Computed values

Crystal; Symmetry; Case; Method; Remark; Result
Si-terminated TaSi2(10-12) slab with F substituted at one Si site 0.4 Å below the surface; -; structural relaxation displaces fluorine from the site; rev-vdW-DF2; -; "h_F above the clean-surface top atomic plane -0.05 angstrom; F displacement from the ideal lattice site 1.55 angstrom; closest fluorine–tantalum contact distance 2.11 angstrom; F Bader charge -0.73 e; maximal displacement magnitude among host atoms 0.16 angstrom"
ZrO2 in the antipolar orthorhombic Pbca structure with a non-compensated O vacancy content of 4.69% (per O site); -; fully relaxed Zr32O61 supercell; r2SCAN+rVV10; -; "mean atomic charge of Zr from Bader analysis 2.57 e; mean atomic charge of O from Bader analysis -1.35 e"
am-InGaZnO4 with a surface OH concentration of 6.9 per nm²; -; "surface O atom (bonded to H and Ga, and to Ga of the adsorbate; donating an H bond to O; 0.2 Å below the adsorbate-free surface's top heavy atom) beside intact adsorbed GaCl3, areal coverage of 0.86 per square nanometer"; r2SCAN ΔSCF on r2SCAN+rVV10 geometries; "its lab check passed, but had no case like this; one small patch, and a learned potential made the glass; the surface is metastable, as it has a lower form; at best metastable, as a reacted form is lower"; "O 1s XPS peak position on a binding-energy scale zeroed at the adsorbate-free surface's vacuum level and calibrated with one measured line 537.62 eV; O 1s binding energy shift relative to the substrate peak 3.07 eV; initial-state component of the O 1s binding energy shift with respect to the substrate line 1.86 eV; final-state component of the O 1s CLS (referenced to the substrate line) 1.21 eV"
an extra K atom in amorphous Al2O3; -; Fermi level at mid-gap; HSE06 on r2SCAN geometries; "not checked against measurements; a learned potential made the glass"; charge state with the lowest formation energy 1 e
substrate-free ZrO2 film with a thickness of 6 cation layers, cut parallel to the (111) plane of the polar Pca21 crystal; -; polar direction [001], 1×2 periodicity, OH⁻/H⁺ adsorbed on the positive/negative surface, 2 of each ion per 92 Å² cell; r2SCAN+rVV10; not checked against measurements; "(d_1,2 − d_bulk)/d_bulk for cation planes numbered from the +P face -0.3 %; (d_2,3 − d_bulk)/d_bulk for cation planes numbered from the +P face -0.2 %; (d_3,4 − d_bulk)/d_bulk for cation planes numbered from the +P face -0.1 %; (d_4,5 − d_bulk)/d_bulk for cation planes numbered from the +P face 0.2 %; (d_5,6 − d_bulk)/d_bulk for cation planes numbered from the +P face -0.4 %"
the gas-phase dissociative electron attachment e⁻ + YCl2(OiPr) → YCl(OiPr)⁻ + Cl; -; -; B2GP-PLYP-D3(BJ)//ωB97X-D3(BJ); not checked against measurements; thermochemical reaction threshold ΔE(0 K) 4.16 eV
gas-phase ion-pair formation e⁻ + GeH3(NEtMe) → GeH3⁻ + NEtMe⁺ (rearranged) + e⁻; -; -; CCSD(T)//ωB97X-D3(BJ); not checked against measurements; thermochemical reaction threshold ΔE(0 K) 6.67 eV
dissociation of gaseous ReH into Re and H atoms; -; -; r2SCAN-D4//ωB97X-D3(BJ); not checked against measurements; BDE(0 K) 2.33 eV
AlN(10-10), with one NH2 on each top Al and one H on each top N; -; "reaction N-H* + N-AlEt2* → (N)2AlEt* + C2H6 (later ligand exchange; following N-H* + AlEt3 → N-AlEt2* + C2H6; the grafted Al is bonded to one N and one NH2 of the surface), 0.93 nm² cell"; RPBE//r2SCAN+rVV10; not checked against measurements; "reaction energy to the separated products -0.23 eV; reaction energy to the separated products at the best site found -0.74 eV; ΔE_rxn (adsorbed products, before desorption) 0.05 eV; desorption energy of the gaseous product -0.28 eV"
amorphous indium-zinc oxide (1:5 In:Zn); -; "In atom (with a share of the trapped electrons; neighbours O at 2.09, 2.18, 2.24 and 2.38 Å; nearest metal In at 2.80 Å; 2.05 Å from the defect) at an O vacancy holding one H (charge -1; as H on metal; the missing O was bonded to 3 In; nearest metals In at 2.1 Å, In at 2.1 Å, In at 2.3 Å, In at 3.5 Å and Zn at 3.5 Å)"; HSE06 on r2SCAN geometries; "such values missed their lab check, which had only other elements; a learned potential made the glass; it may ionize in a larger cell; metals trap two of the electrons, and in HSE06 such forms are almost never as stable as charge +1"; "¹¹⁵In quadrupolar coupling constant C_Q 405 MHz; η (EFG) 0.62"
Ba-substituted perovskite SrTiO3 (4 Ba on Sr sites per 8 formula units); -; one quasi-random cell, (001) film at 0% biaxial strain, space group Cc, pseudocubic axes a ≤ b; PBEsol on r2SCAN+rVV10 geometries; "not checked against measurements; for one orientation of the dopants"; "a-axis Born effective charge averaged over the Ti atoms 6.70 e; site-averaged b-axis Born effective charge of titanium 6.70 e; average c-axis Born charge of titanium 6.68 e; a-axis Born effective charge averaged over the O atoms -3.12 e; site-averaged b-axis Born effective charge of oxygen -3.12 e; average c-axis Born charge of oxygen -3.12 e"
gas-phase dissociative electron attachment e⁻ + ScH(vinyl)2 → ScH(vinyl)⁻ + C2H3; -; -; ωB97M-V//ωB97X-D3(BJ); "not checked against measurements; spin-contaminated"; thermochemical reaction threshold ΔE(0 K) 3.03 eV
AlOF in amorphous form; -; ligand transfer F* + TiCl4 → Cl* + TiFCl3, which hands Cl to a top Al atom (originally bonded to 4 F and 2 O), 1.39 nm^2 surface supercell; rev-vdW-DF2//r2SCAN+rVV10; "r2SCAN+rVV10 missed its lab check on barriers; a higher saddle may lie on the way; a lower path may exist; one site of one small amorphous model; the barrier may be largely the molecule's release from another site; the starting site has a lower form"; "activation energy from the adsorbed state 1.67 eV; transition-state energy relative to the separated reactants 0.43 eV; reverse activation energy from the adsorbed products 0.65 eV"
CaHfO3 (perovskite); -; (110) film, biaxial ε_∥ = -2%, SG Pnma; r2SCAN+rVV10; not checked against measurements; "mean distance between calcium and its coordinating neighbours 2.429 angstrom; minimum Ca bond distance d_min 2.291 angstrom; effective coordination number (ECoN) of Ca 6.5; largest calcium shift from the ideal position 0.32 angstrom; mean distance between hafnium and its coordinating neighbours 2.072 angstrom; minimum Hf bond distance d_min 2.055 angstrom"
4H-SiC(11-20) with all other sites capped by H; -; "reaction BH2* → BH* + H* (decomposition of an adsorbed fragment; the group's H moves to a surface C atom that is bonded to its site) at two bonded surface atoms (Si-BH2 and bare C), periodic surface cell, 1.07 nm²"; r2SCAN+rVV10; "other bonds change too; the surface rearranged as it relaxed"; zero-point correction to the activation barrier, from the start of the path -0.09 eV
α-quartz silica; -; N-for-O substitution (N_O), charge 0, spin 1/2, about C1 symmetry, nucleus: N with 2 Si at 1.70 to 1.71 Å, part of the defect and with the most spin; DD-PBE0 on HSE06 geometries; -; "isotropic ¹⁴N hfcc 26.7 MHz; dipolar hyperfine coupling T of ¹⁴N (A∥ = A_iso + 2T) 40.4 MHz; ¹⁴N nuclear quadrupole coupling constant 5.96 MHz; net unpaired spin inside the atomic Voronoi polyhedron 0.901 electrons"
two-atom system of uncharged Ne and Y in free space; -; lowest-lying state found, taken as positive with the positive pole at Y; scalar-relativistic r2SCAN; -; "electric dipole moment at an internuclear distance of 0.5 Å 3.33 D; electric dipole moment at an internuclear distance of 0.6 Å 1.26 D; electric dipole moment at an internuclear distance of 0.7 Å 1.11 D; electric dipole moment at an internuclear distance of 0.8 Å 0.59 D; electric dipole moment at an internuclear distance of 0.9 Å -0.35 D; electric dipole moment at an internuclear distance of 1 Å -0.47 D"
tetragonal Ti2Rh; I4/mmm; -; HSE06; not checked against measurements; "total Fermi surface area, summed over both spins 19.6 Å⁻²; v_F (Fermi-surface average) 5.85 ×10⁵ m/s; Fermi-level DOS per atom 0.317 states/(eV atom)"
electron-attachment-induced fragmentation of vapor-phase LaCl3(OH2) into LaCl2(OH2)⁻ and neutral Cl; -; -; ωB97M-V//ωB97X-D3(BJ); not checked against measurements; thermochemical reaction threshold ΔE(0 K) 4.60 eV
gaseous Ti(CH2SiMe3)Cl3; -; -; PBE0-D3(BJ); -; "R(Ti-C), central atom-ligand 1.994 angstrom; R(Ti-Cl), central atom-ligand 2.184 angstrom; central Ti atomic charge from intrinsic atomic orbitals 1.24 e; Q_Bader of the central Ti 2.01 e"
Si27C18O45H54 model of porous organosilicate glass (SiCOH) with two methyls for every three silicon atoms; -; reaction Si-CH3 + NH3 → Si-NH2 + CH4 of one molecule with one Si-CH3 bond, single site chosen for a low-energy transition state: bond length 1.84 Å, Si under attack with 3 O and 1 C neighbors, departing C with 3 H and 1 Si neighbors and angles to the bond of 109°, 112° and 112°; rev-vdW-DF2 on r2SCAN+rVV10 geometries; "the same calculation in r2SCAN+rVV10 missed its lab check on reaction energies; the glass is a bond-switching model"; energy of reaction (referenced to the free gas and pristine glass, with the byproduct desorbed to the gas phase, negative when favorable) -0.64 eV
Fe_Mo with adjacent adsorbed H in monolayer 2H-MoS2 without substrate; -; -; HSE06; such values missed their lab check; "charge-state transition level (0/1−) referenced to the VBM 1.49 eV; charge-state transition level (0/1−) under the CBM 0.73 eV; ε(0/-1) − E_vac -4.89 eV; charge-state transition level (1−/2−) referenced to the VBM 2.65 eV; charge-state transition level (1−/2−) under the CBM -0.43 eV; ε(-1/-2) − E_vac -3.73 eV"
gaseous GeH3(OMe); -; name: methoxygermane; binary-encounter-Bethe (BEB) theory on Hartree-Fock orbitals with an ωB97M-V threshold; not checked against measurements; "maximum total electron-impact ionization cross section 8.61 Å²; electron energy at the ionization cross section maximum 75 eV"
fragmentation of gaseous TaCl3I⁺ to TaCl2I⁺ and a neutral Cl atom; -; -; ωB97M-V//ωB97X-D3(BJ); not checked against measurements; ΔE_diss(0 K) 4.70 eV
bare Ru(0001); -; "reaction Hf(NMe2)4 → C8H23HfN4* + H* (by C-H scission; Hf(NMe2)4 = tetrakis(dimethylamido)hafnium) at a full inhibitor layer of butanethiol (bound by BuSH → C4H9S* + ½ H2; 5.7 per nm²), less one molecule per cell,, 1.57 nm² cell"; r2SCAN+rVV10; an unconfirmed saddle; "net Bader charge of the reacting Ru atom at the TS 0.01 e; net Bader charge of the reacting C atom at the TS 0.57 e; net Bader charge of the reacting H atom at the TS -0.21 e"
Pca21-phase HfO2 doped with 12.5% La and 6.25% Ge (cation-site basis) and containing 3.12% compensating O vacancies (O-site basis); -; zero external stress, random alloy modelled by one Hf26La4Ge2O62 SQS; r²SCAN; "the polar phase is strongly distorted; the cell is held, and may deform if free"; "mean static k value at fixed strain 24.9; static dielectric constant for E ∥ a (long axis), clamped cell 19.8; strain-clamped static dielectric constant ε_bb 26.3; ε_cc(0) at fixed strain, c being the polar axis 28.5"
Pca21-phase HfO2 doped with 6.25% Gd and 3.12% Ti (cation-site basis) and containing 1.56% compensating O vacancies (O-site basis); -; no applied stress, one quasirandom Hf29Gd2TiO63 supercell, single-domain homogeneous reversal by way of the T phase (P4_2/nmc); LDA; "the same calculation in r2SCAN+rVV10 missed its lab check; the tetragonal structure is distorted; real films switch at far lower fields"; "intrinsic coercive field from the maximum slope of the switching path, forward 12.6 MV/cm; ideal coercive field from the steepest point of the switching energy profile, backward 17.6 MV/cm"
electron-attachment-induced fragmentation of vapor-phase NH2OH into HONH⁻ and neutral H; -; parent molecule: hydroxylamine; CCSD(T)//ωB97X-D3(BJ); not checked against measurements; thermochemical reaction threshold ΔE(0 K) 3.50 eV
gaseous EtSH; -; name: ethanethiol; ωB97M-V//ωB97X-D3(BJ); the ion is at best metastable; "S 3p character of the excess-electron orbital in the fragmented anion 97 %; RMS radius of the excess-electron orbital in the fragmented anion 1.5 angstrom"
monoclinic hafnium oxide; P21/c; S-for-O substitution (S_O), on O bonded to 3 Hf at 2.08 Å on average, magnetization 0 μB per cell at charge +6 and 1 μB per cell at charge +5, not the lowest-energy form at charge +5; DD-r2SCAN; "it has rearranged away from the named sites; the same atoms are lower as another defect; one charge is never the lowest (negative U); an unsure charge correction; the carrier changes its orbital on the way; such barriers missed their lab check, and real ones can be far lower"; non-radiative electron-capture barrier by Marcus theory, starting from charge state +6 0.12 eV
reaction Mo(PhEt)2* → Mo(PhEt)* + PhEt* on Mo(110) precovered with 9.1 H per nm²; -; 1.75 nm² cell, PhEt: ethylbenzene; RPBE//rev-vdW-DF2; "the path may rise further; only an estimate, as no saddle converged; the reactant is unbound in this method, so this means little"; activation energy from the adsorbed reactant 1.23 eV
gas-phase reaction GeMe2Cl2 → GeMeCl2 + Me; -; -; ωB97M(2)//PBE0-D3(BJ); -; BDE_298 340.4 kJ mol⁻¹